| Formula | Space group | System | Functional | Remark | Surface energy [J/m²] |
|---|---|---|---|---|---|
| PtPd₄Cu₄ (001) | I4/mmm, #139 | 3.7 Å film | HSEsol | doubtful: it includes the strain energy of another functional's geometry | 1.8 |
| Y2Pt2In3 | C2/m | (110) surface, 11.9 Å film | PET-OMAD-S (machine-learned potential) | - | 1.2 |
| Ti₆N₂O (10-10) | P-31m, #162 | 13.4 Å film | SevenNet-l3i5 (machine-learned potential) | - | 1.7 |
| PtSn₂ (100) | P2₁/c, #14 | 12.1 Å film | PET-OMAD-S (machine-learned potential) | - | 0.9 |
| CuPS (010) | Pnma, #62 | 3.5 Å film | LDA | doubtful: it includes the strain energy of another functional's geometry | 0.6 |
| Sr₂MgAg (110) | P4/mmm, #123 | 11.1 Å film | PET-OMat-S (machine-learned potential) | - | 0.4 |
| Cs4HgP2 | R-3m | (11-20) surface, 9.2 Å film | PBEsol | - | 0.2 |
| BaPt₂In (11-20) | P6₃/mmc, #194 | 11.6 Å film | r2SCAN+SOC | doubtful: it includes the strain energy of another functional's geometry | 0.9 |
| LiInSi₂O₆ (001) | C2/c, #15 | 7.6 Å film | HSE06 | doubtful: the cell's symmetry or starting geometry may have kept it from a lower structure | 1.4 |
| Ti5Ta | P-62m | (10-10) surface, 17.4 Å film | r²SCAN | doubtful: it includes the strain energy of another functional's geometry | 1.9 |
| Ti₂FeCoSb₂ (11-20) | R3m, #160 | 6.2 Å film | PET-OMat-S (machine-learned potential) | - | 1.7 |
| Sc₂AsS (11-20) | R-3m, #166 | 5.6 Å film | PBEsol | - | 1.4 |